Calculated properties

MS-PBEl run on GaMg₂Ti (P4/mmm, No. 123), neutral Xeᵢ defect, 32 atoms per supercell finished: density of states N(E) averaged over approximately E_F ± 0.4 eV = 0.578 states/eV per atom
r²SCAN+rVV10 run on Al₉TaTi₂ (Fmmm, No. 69) finished: density of states N(E) averaged over approximately E_F ± 0.4 eV = 0.330 states/eV per atom
DFT-r2SCAN run on As₄Au₃Ba₂Cu (C222, No. 21), Ge_As defect (site 3 of 3), 1/12 substitution finished: density of states N(E) averaged over approximately E_F ± 0.4 eV = 0.351 states/eV per atom
DFT-HSE06 run on ordered Cd₀.₅Hg₀.₅S (P4/mmm, No. 123) finished: density of states N(E) averaged over approximately E_F ± 0.4 eV = 0.152 states/eV per atom
DFT-HSE06 run on Cu₂GeS₃ (Imm2, No. 44), Na_Cu defect, 25% Na doping finished: density of states N(E) averaged over approximately E_F ± 0.4 eV = 0.008 states/eV per atom
DFT-PBEsol run on La2RuSi (R3m), neutral Ru vacancy, 28-atom cell (remark: doubtful: the average over energy may be far from the value at the Fermi level itself, and can even change the other way) finished: density of states N(E) averaged over approximately E_F ± 0.4 eV = 1.093 states/eV per atom
DFT-PBEsol run on WIrO4 (Cmmm) finished: density of states N(E) averaged over approximately E_F ± 0.4 eV = 0.305 states/eV per atom
DFT-HSE06 run on C₃Hf₈N₃ (P1̄, No. 2), neutral V_C defect (site 1 of 2), 28 atoms per supercell finished: density of states N(E) averaged over approximately E_F ± 0.4 eV = 0.362 states/eV per atom
vdW-DF-C09 run on AlS₂Sn (R3̄m, No. 166) finished: density of states N(E) averaged over approximately E_F ± 0.4 eV = 0.227 states/eV per atom
optB88-vdW run on alpha-Cr₂Ti finished: density of states N(E) averaged over approximately E_F ± 0.4 eV = 0.724 states/eV per atom
DFT-PBEsol run on LuVO3 (Pnma) finished: density of states N(E) averaged over approximately E_F ± 0.4 eV = 0.475 states/eV per atom, near-E_F spin polarization = 98.42 %, maximum spin magnetic moment on a single atom = 1.548 μB; vs lab value: ordered moment 1.18 μB (distorted perovskite, for V, 4.2 K, neutron diffraction)
DFT-HSE06 run on C₂Hf₃Si (P6₃/mmc, No. 194), Ge_Si defect, 25% Ge doping finished: density of states N(E) averaged over approximately E_F ± 0.4 eV = 0.226 states/eV per atom